At the WC level, trigonal Ag3Al2GaS6 (silver aluminum gallium sulfide) (space group P31m) (remark: doubtful: it includes the strain energy of another functional's geometry) shows an energy of mixing from AgAlS2 and AgGaS2 in the P3m1 structure of 1.238 meV/atom.